Calculations on the reaction OH* + SiMe3(NHSiMe3) → hmds* + H2O (SiMe3(NHSiMe3) = hexamethyldisilazane) on amorphous HfO2 with 6.7 OH/nm² (A = 1.19 nm² per cell) with rev-vdW-DF2//r²SCAN+rVV10 (remark: r2SCAN+rVV10 missed its lab check on barriers; one patch of a glass that a learned potential made) yield an activation barrier from the adsorbed state of 1.10 eV and a transition-state level, with the zero of energy at the separated reactants of 0.17 eV.
With RPBE//r²SCAN+rVV10, we obtain for the reaction O-InMe2* + H2O + H2O → O-InMe(OH)* + CH4 + H2O (co-reactant's ligand exchange; following O-H* + InMe3 → O-InMe2* + CH4; the grafted In is bonded to one O and one OH of the surface) on α-cristobalite SiO2(101) with 4.9 single Si-OH groups per nm² (A = 1.63 nm² per surface cell) (remark: r2SCAN+rVV10 missed its lab check on barriers) an activation energy from the adsorbed state of 1.03 eV, a ΔE‡ measured from the infinitely separated reactants of 0.43 eV, a reverse activation barrier measured from the adsorbed final state of 1.73 eV and an overall energy barrier including desorption (largest rise from any state to a later one) of 1.03 eV.
With HSE06-D3(BJ)//r²SCAN+rVV10, we obtain for the etch step (*Si)3SiCl + H2O(g) → (*Si)2SiCl(OH) + *SiH (H2O breaking the Si-Si back bond) on Si(111) surface with each topmost Si atom bonded to one H atom (simulation cell of 1.15 nm²) (remark: r2SCAN+rVV10 missed its lab check on barriers) an activation energy from the adsorbed state of 2.13 eV, a transition-state energy minus the sum of the isolated reactant energies of 1.97 eV and a backward activation energy E_a,b of 1.75 eV.
With rev-vdW-DF2//r²SCAN+rVV10, we obtain for the reaction MoOF4 → MoOF3* + F* on pristine (100) surface of TiN (A = 1.16 nm² per cell) (remark: r2SCAN+rVV10 missed its lab check on barriers) an activation barrier from the adsorbed state of 0.91 eV and a transition-state level, with the zero of energy at the separated reactants of -3.25 eV.